Within PBEsol+D3(BJ), a free-standing 2D crystal of In2Te3 (-1% biaxial strain in its plane) is found to have a workfunction of 5.10 eV.

Within GGA-PBEsol, a free-standing 2D crystal of TaTe2 is found to have a workfunction of 4.92 eV.

Within r2SCAN meta-GGA, a sheet of ZrSnTe4 is found to have a workfunction of 5.32 eV.

Within GGA-PBE, a free-standing 2D crystal of TaS2 (-0.8% biaxial strain in its plane) is found to have a workfunction of 5.89 eV.

Within r2SCAN meta-GGA, a sheet of TiPO3 is found to have a workfunction of 4.27 eV.

Within DFT-LDA, a free-standing 2D crystal of SnTiS4 is found to have a workfunction of 6.29 eV.

A free-standing 2D crystal of ordered TiS0.5Se1.5 (-1.5% uniaxial strain in its plane, at right angles to a shortest lattice vector) was studied in GGA-PBEsol, where its workfunction equals 5.34 eV.

Within GGA-PBEsol, a free-standing 2D crystal of TaWS3Te (remark: doubtful) is found to have a workfunction of 5.76 eV.

A sheet of AuGaSeTe was studied in HSE06 hybrid DFT (remark: doubtful: this k-mesh is coarse for a metal), where its workfunction equals 4.70 eV.

Within GGA-PBEsol, a sheet of ZrTe2 (+1% uniaxial strain along a shortest lattice vector) is found to have a workfunction of 4.93 eV.

A free-standing 2D crystal of GeIn2Te4 (+0.75% biaxial strain in its plane) was studied in WC, where its workfunction equals 5.04 eV.

Within HSEsol, a free-standing 2D crystal of CuO (remark: doubtful: this k-mesh is coarse for a metal) is found to have a workfunction of 4.92 eV.

Within GGA-PBEsol, a free-standing 2D crystal of PtHfSe3Te (-0.8% biaxial strain in its plane) (remark: doubtful) is found to have a workfunction of 4.49 eV.

A sheet of FeI2 (+1% biaxial strain in its plane) was studied in GGA-PBEsol (remark: not the ground state), where its workfunction equals 4.88 eV.

A sheet of HfTiZr2Te8 was studied in r2SCAN meta-GGA, where its workfunction equals 4.93 eV.

Within GGA-PBE, a free-standing 2D crystal of NbFeSe4 is found to have a workfunction of 4.69 eV.